niobium diboride (NbB2) (P6/mmm, #191), Cl diffusing interstitially
functional: PBEsol on rescaled r2SCAN geometries
remark: not checked against measurements; the real crystal is probably full of vacancies, unlike this ideal one; the small cell strains the interstitial, raising its energy; the small cell strains the saddle, raising its energy
migration barrier for diffusion in three dimensions (without zero-point energy): 0.93 eV
migration barrier for diffusion in three dimensions (with zero-point energy from r2SCAN): 0.92 eV

platinum dialuminide (PtAl2) (Fm-3m, #225), C diffusing interstitially, stable configuration: substitutional C on the Pt sublattice plus the ejected Pt atom
functional: r2SCAN+rVV10 on rescaled r2SCAN geometries
remark: not checked against measurements; the lowest interstitial has a host atom off its site, which may take a high barrier to reach; in the undisturbed crystal it would dissolve less, bind to vacancies more strongly and perhaps move faster
migration barrier for diffusion in three dimensions (without zero-point energy): 1.63 eV
migration barrier for diffusion in three dimensions (with zero-point energy from r2SCAN): 1.63 eV

purple plague (AuAl2) (Fm-3m, #225), S diffusing interstitially, stable configuration: substitutional S on the Au sublattice plus the ejected Au atom
functional: PBEsol on rescaled r2SCAN geometries
remark: not checked against measurements; the lowest interstitial has a host atom off its site, which may take a high barrier to reach; in the undisturbed crystal it would dissolve less, bind to vacancies more strongly and perhaps move faster
migration barrier for diffusion in three dimensions (without zero-point energy): 0.66 eV
migration barrier for diffusion in three dimensions (with zero-point energy from r2SCAN): 0.65 eV

aluminum (Al) (Fm-3m, #225), S diffusing interstitially
functional: r²SCAN
remark: not checked against measurements; the barrier differs much at the rougher settings that chose the path
migration barrier for diffusion in three dimensions (without zero-point energy): 0.44 eV
migration barrier for diffusion in three dimensions (with zero-point energy): 0.41 eV

gold (Au) (Fm-3m, #225), B diffusing interstitially
functional: PBEsol on rescaled r2SCAN geometries
remark: the same calculation in r2SCAN missed its lab check on diffusivities
migration barrier for diffusion in three dimensions (without zero-point energy): 0.74 eV
migration barrier for diffusion in three dimensions (with zero-point energy from r2SCAN): 0.72 eV

tantalum nitride (TaN) (P-62m, #189), Br diffusing interstitially, stable configuration: substitutional Br on the N sublattice plus the ejected N atom
functional: PBEsol on rescaled r2SCAN geometries
remark: not checked against measurements; the small cell strains the interstitial, raising its energy; the small cell strains the saddle, raising its energy; a lower path may have been missed
migration barrier for diffusion in three dimensions (without zero-point energy): 4.73 eV
migration barrier for diffusion in three dimensions (with zero-point energy from r2SCAN): 4.72 eV

tantalum carbide (TaC) (Fm-3m, #225), Ar diffusing interstitially, stable configuration: substitutional Ar on the C sublattice plus the ejected C atom
functional: RPBE on rescaled r2SCAN geometries
remark: not checked against measurements; the small cell strains the interstitial, raising its energy; the small cell strains the saddle, raising its energy; a lower path may have been missed
migration barrier for diffusion in three dimensions (without zero-point energy): 3.33 eV
migration barrier for diffusion in three dimensions (with zero-point energy from r2SCAN): 3.33 eV

ruthenium dioxide (RuO2) (P4_2/mnm, #136), He diffusing interstitially
functional: r²SCAN
remark: not checked against measurements; run without spin, though r2SCAN would give the crystal moments
migration barrier for diffusion in three dimensions (without zero-point energy): 1.54 eV
migration barrier for diffusion in three dimensions (with zero-point energy): 1.56 eV